{"compound": "HfTa2N", "space_group": "P4/nmm, No. 129", "method": "PET-OMAD-S (machine-learned potential)", "remark": "without LO-TO splitting", "top zone-centre optical mode [cm^-1]": 538}
{"compound": "CsGaP", "space_group": "Immm, No. 71", "method": "PET-OMAD-S (machine-learned potential)", "remark": "without LO-TO splitting", "top zone-centre optical mode [cm^-1]": 350}
{"compound": "Ni8SnAs2", "space_group": "P-1, No. 2", "method": "PET-OMat-S (machine-learned potential)", "remark": "without LO-TO splitting", "top zone-centre optical mode [cm^-1]": 310}
{"compound": "Mg2Sc6O", "space_group": "Fm-3m, No. 225", "method": "PBEsol", "remark": "without LO-TO splitting", "top zone-centre optical mode [cm^-1]": 380}
{"compound": "Ti2Pd2Ag", "space_group": "P4/mbm, No. 127", "method": "MACE-MPA-0 (machine-learned potential)", "remark": "without LO-TO splitting", "top zone-centre optical mode [cm^-1]": 252}
{"compound": "Sc4Pd5Ag", "space_group": "P4/mmm, No. 123", "method": "PET-OMat-S (machine-learned potential)", "remark": "without LO-TO splitting", "top zone-centre optical mode [cm^-1]": 255}
{"compound": "Zr2WVC4", "space_group": "R3m, No. 160", "method": "PET-OMAD-S (machine-learned potential)", "remark": "without LO-TO splitting", "top zone-centre optical mode [cm^-1]": 712}
{"compound": "Y3NiIn5", "space_group": "P-62m, No. 189", "method": "PBEsol", "remark": "without LO-TO splitting", "top zone-centre optical mode [cm^-1]": 174}